First-principles data

Task: estimate the r²SCAN with HSE06 band edges result for a Naᵢ center in diamond (carbon) (remark: the carriers may be the host's own; a lower state may be missing).
Answer: zero phonon line (hole capture at charge 0) 3.81 eV, relaxation energy (hole capture at charge 0) 1.16 eV, mean phonon energy (hole capture at charge 0) 61 meV, lower bound on the Huang Rhys factor (hole capture at charge 0) 19.0, classical barrier to nonradiative capture (hole capture at charge 0) 1.52 eV and emission width at 300 K (hole capture at charge 0) 0.69 eV

Q: What does hybrid DFT (HSE06) give for a N_O center in rutile tin dioxide (remark: not checked against measurements)?
A: The zero phonon line (hole capture at charge -1) is 2.48 eV, the relaxation energy (hole capture at charge -1) is 1.03 eV, the mean phonon energy (hole capture at charge -1) is 57 meV, the lower bound on the Huang Rhys factor (hole capture at charge -1) is 18.2, the classical barrier to nonradiative capture (hole capture at charge -1) is 0.51 eV and the emission peak if radiative (hole capture at charge -1) is 1.45 eV.